Computed values

Formula; Symmetry; Case; Functional; Remark; Result
hexagonal UPt2Sn; P6_3/mmc; +2.4% (0001) biaxial strain; HSE; doubtful; "strain energy per atom -19.45 meV per atom; average in-plane stress (tensile positive) 2.150 GPa"
orthorhombic ordered GaP0.2As0.8; Imm2; +3% (001) biaxial strain; GGA-PBEsol; -; "strain energy per atom 13.44 meV per atom; average in-plane stress (tensile positive) 3.212 GPa"
triclinic C6H6N4O2; P-1; +2% (100) biaxial strain; rVV10; -; "strain energy per atom 0.848 meV per atom; average in-plane stress (tensile positive) 0.795 GPa"
tetragonal La4PSe3; I4/mmm; +1.5% (001) biaxial strain; PET-MAD-S 1.6 (machine-learned potential); -; "strain energy per atom 7.015 meV per atom; average in-plane stress (tensile positive) 2.556 GPa"
orthorhombic Ta5Rh; Cmmm; uniaxially strained by +2% along [100]; GGA-PBEsol; -; "strain energy per atom 3.095 meV per atom; σ_uniaxial (tensile > 0) 3.272 GPa"
monoclinic fluorosilane; P2_1/c; shear strain of +2.25% between the [001] and [010] directions; PET-OMat-S+D3(BJ) (machine-learned potential); -; "strain energy per atom 0.092 meV per atom; shear stress σ_s 0.058 GPa"
CuCr2Se4; Fd-3m; -2.25% uniaxial strain along [111], other dimensions held; PET-OMat-S (machine-learned potential); -; "strain energy per atom 3.532 meV per atom; σ_uniaxial (tensile > 0) -2.630 GPa"
monoclinic Fe2Co2Cu5Au3; Cm; (001) in-plane biaxial strain of -1.5%, no out-of-plane cell relaxation; EAM (force field); -; "strain energy per atom 4.593 meV per atom; average in-plane stress (tensile positive) -3.840 GPa"
In2Ga3AlAs6; C222; -1.5% biaxial strain in the (001) plane; GGA-PBEsol; -; "strain energy per atom 3.555 meV per atom; average in-plane stress (tensile positive) -1.529 GPa"
orthorhombic WMo3VC5; Amm2; uniaxially strained by +2% along [001], zero transverse strain; CHGNet 0.3.0 (machine-learned potential); -; "strain energy per atom 4.895 meV per atom; σ_uniaxial (tensile > 0) 7.700 GPa"
monoclinic Cs2RbKCd4P4; C2/m; (010) in-plane biaxial strain of +2%, no out-of-plane cell relaxation; PET-OMat-S (machine-learned potential); -; "strain energy per atom 4.612 meV per atom; average in-plane stress (tensile positive) 1.105 GPa"
rhombohedral Cu6Sn; R-3m; +1.5% (10-10) biaxial strain; SevenNet-0 (machine-learned potential); -; "strain energy per atom -0.316 meV per atom; average in-plane stress (tensile positive) 0.151 GPa"
AgAuGa2Se4; I-4; +1.5% uniaxial strain along [100]; SevenNet-l3i5 (machine-learned potential); -; "strain energy per atom 0.457 meV per atom; σ_uniaxial (tensile > 0) 0.421 GPa"
hexagonal Sc2Al; P6_3/mmc; (10-10) in-plane biaxial strain of +1%, no out-of-plane cell relaxation; PET-OMAD-S (machine-learned potential); -; "strain energy per atom 1.956 meV per atom; average in-plane stress (tensile positive) 1.548 GPa"
monoclinic sodium pyrosilicate; P2/c; (001) in-plane biaxial strain of +2%, no out-of-plane cell relaxation; GGA-PBEsol; -; "strain energy per atom 3.634 meV per atom; average in-plane stress (tensile positive) 2.381 GPa"
tetragonal ZrIrGa5; P4/mmm; -1% (001) biaxial strain; MACE-MPA-0 (machine-learned potential); -; "strain energy per atom 1.829 meV per atom; average in-plane stress (tensile positive) -1.698 GPa"
orthorhombic BaCr2O5; Pmmn; uniaxially strained by +1.5% along [001]; GGA-PBEsol; -; "strain energy per atom 0.365 meV per atom; σ_uniaxial (tensile > 0) 0.587 GPa"
monoclinic PbGe3O8; C2/m; uniaxially strained by -1.6% along [010]; PET-OMat-S+D3(BJ) (machine-learned potential); -; "strain energy per atom 2.793 meV per atom; σ_uniaxial (tensile > 0) -5.241 GPa"
trigonal ordered ZrS0.2Se1.8; P3m1; (0001) in-plane biaxial strain of -3%, no out-of-plane cell relaxation; HSE06+D3; doubtful: two programs disagree under rVV10; strain energy per atom 21.25 meV per atom
hexagonal silver aluminate; P6_3/mmc; shear strain of +6.75% between the [0001] and [11-20] directions; GGA-PBEsol; -; "strain energy per atom 3.166 meV per atom; shear stress σ_s 1.390 GPa"
trigonal Pb3Mg3SSe5; P3m1; shear strain of +3% between the [0001] and [1-100] directions; r²SCAN; -; "strain energy per atom 2.835 meV per atom; shear stress σ_s 1.248 GPa"
rhombohedral Hg2Zn3S2Te3; R3m; uniaxially strained by -3% along [1-100]; N12; -; "strain energy per atom 3.890 meV per atom; σ_uniaxial (tensile > 0) -1.516 GPa"
orthorhombic strontium orthogermanate; Fddd; uniaxially strained by +1.6% along [100]; GGA-PBEsol; -; "strain energy per atom 1.349 meV per atom; σ_uniaxial (tensile > 0) 1.830 GPa"
monoclinic ordered Sn0.2Ge0.8Se; C2/m; uniaxially strained by -0.5% along [100]; GGA-PBEsol; -; "strain energy per atom 0.148 meV per atom; σ_uniaxial (tensile > 0) -0.375 GPa"